Simulation summary

Crystal	Symmetry	Case	Functional	Remark	Result	experiment
B2 HfCo	Pm-3m	(210) surface	DFT (r2SCAN)	-	surface energy 2.52 J/m2	-
MnRh4Sn6	I-42m	(31-1) surface	DFT (r2SCAN)	-	surface energy 1.18 J/m2	-
monoclinic NbV3O8	Cm, no. 8	-	hybrid DFT (HSE06)	-	volume 12.1 Å³/atom	-
defect chalcopyrite ZnGa2Se4	-	-	DFT (r2SCAN)	-	formation energy -0.77 eV/atom	-
tetragonal Mn3FeAl4	I4/mmm, no. 139	-	DFT (r2SCAN)	-	calculated band gap 0.00 eV	-
tetragonal Na6PbO5	I4mm, no. 107	-	DFT (r2SCAN)	-	density 4.30 g/cm³; cohesive energy 3.39 eV/atom	-
monoclinic Ca2Sn3O8	C2/m, no. 12	-	HSE06 with spin-orbit coupling	-	excess of the least direct gap over the band gap by HSE06 with spin-orbit coupling 0.28 eV; narrowing of HSE06's band gap by spin-orbit coupling 0.00 eV	-
MnPd4	I4/m	(310) surface	DFT (r2SCAN)	-	work function 4.76 eV	-
triclinic AgMnAs2O7	P1, no. 1	-	hybrid DFT (HSE06)	-	formation energy -1.22 eV/atom	-
spinel MnFe2O4	-	-	r²SCAN+U	-	formation energy -1.83 eV/atom	formation enthalpy -292.8 kcal/mol (spinel, 298 K, galvanic cell EMF)
rhombohedral RbIrS2	R-3m, no. 166	-	hybrid DFT (HSE06)	-	calculated least direct gap 2.48 eV	-
tetragonal Sr2Ca2P2O	I4/mmm, no. 139	-	r²SCAN+rVV10	-	bulk modulus 63 GPa	-
cubic Mo3Zn2N	P4_132, no. 213	-	r²SCANh	-	magnetic moment 0.00 μB/atom	-
RbScSe2	R-3m	-	DFT (r2SCAN)	-	density 4.34 g/cm³; energy above competing phases -48 meV/atom; cohesive energy 4.31 eV/atom	-
triclinic CuSeO3(001) surface	P-1, no. 2	-	DFT (r2SCAN)	-	surface energy 0.26 J/m2	-
monoclinic Li2Mn4N3	P2_1/c, no. 14	-	PBEsol+DMFT at 600 K	-	magnetic ions' share of the states at the poorer edge of the gap by DMFT, taken as 0 if there is no gap or a wide band sets it 0.00 %; mean lasting moment of the Mn atoms by DMFT 4.04 μB	-
orthorhombic Ga2GeO5	Pnnm, no. 58	-	r²SCANh	-	formation energy -2.00 eV/atom	-
scheelite-type BaMoO4	I41/a	(101) surface	DFT (r2SCAN)	-	surface energy 0.54 J/m2	-
monoclinic Al7BN8	Cm, no. 8	-	DFT (r2SCAN)	-	volume 9.8 Å³/atom	-
rhombohedral NiMnF6	R-3, no. 148	-	the RPA on the spins' coupling (on r²SCAN+U's orbitals)	too small to rank the orders	lead of parallel spins by the RPA 3 meV per magnetic atom	-
orthorhombic TiCoPt	Cmcm, no. 63	-	DFT (r2SCAN)	-	magnetic moment 0.00 μB/atom	-
α-Na3PS4(001) surface	-	-	r²SCAN+rVV10	-	surface energy 0.44 J/m2	-
monoclinic Sr2IrNbO6(31-2) surface	C2/m, no. 12	-	DFT (r2SCAN)	-	surface energy 1.59 J/m2	-
hexagonal La3MnFeSe7	P6_3, no. 173	-	hybrid DFT (HSE06)	-	calculated band gap 1.95 eV	-